First-principles data

Crystal & Case & Functional & Remark & Quadrupole coupling C_Q of ¹⁷O [MHz] \\
\hline
amorphous InGaZnO4 & O atom (bonded to 1 In and 2 Ga; 3.03 Å from the defect) at an O vacancy holding one H (charge -1; as H on metal; the missing O was bonded to 3 In and 1 Ga; nearest metals In at 1.6 Å, In at 1.8 Å, In at 2.2 Å, Zn at 3.5 Å and Ga at 3.6 Å) & HSE06 on r2SCAN geometries & such values missed their lab check; a learned potential made the glass; metals trap two of the electrons, and in HSE06 such forms are almost never as stable as charge +1 & 6.29 \\